Calculated properties

At the rSCAN level, a freestanding sheet of GaTeCl (remark: doubtful: it includes the strain energy of another functional's geometry) shows a formation energy of -0.84 eV atom⁻¹.

According to PBE+U, monoclinic V₂K₂O₃F₂ [No. 12] has a formation energy of -2.54 eV atom⁻¹.

At the r²SCAN level, In2GaAs3 [P3m1] (remark: doubtful: it includes the strain energy of another functional's geometry) shows a formation energy of -0.38 eV atom⁻¹.

At the PBE+D3(BJ) level, Sn3As4 [P63/m] (remark: doubtful: it includes the strain energy of another functional's geometry) shows a formation energy of 0.22 eV atom⁻¹.